| crystal | system | theory | remark | ¹⁷O C_Q [MHz] |
|---|---|---|---|---|
| amorphous In-Ga mixed oxide with a molar In-to-Ga ratio of 2:1 | O atom (bonded to 3 In; 3.30 Å from the defect) at an O vacancy holding one H (charge -1; as H on metal; the missing O was bonded to 4 In; nearest metals In at 2.0 Å, In at 2.2 Å, In at 2.4 Å, In at 2.6 Å and Ga at 3.4 Å) | HSE06 on r2SCAN geometries | such values missed their lab check; a learned potential made the glass; it may ionize in a larger cell; metals trap two of the electrons, and in HSE06 such forms are almost never as stable as charge +1; includes a lasting rearrangement of the glass | 5.73 |